1. a shorted capacitor of polar (Pca21) Hf0.5Zr0.5O2 (111) between Rh(111) electrodes, 6 cation planes thick, ordered alloy, fcc Rh strained to fit the film, abrupt single-domain model, polarization counted from cubic fluorite, with 1 O removed for each outermost cation at its top interface, polarized away from the top interface: RPBE on r2SCAN+rVV10 geometries (remark: the same calculation in HSE06 missed its lab check) electron barrier (interface that the polarization points away from) 1.48 eV, electron barrier (interface that the polarization points toward) 1.89 eV, hole barrier (interface that the polarization points away from) 2.65 eV, hole barrier (interface that the polarization points toward) 2.25 eV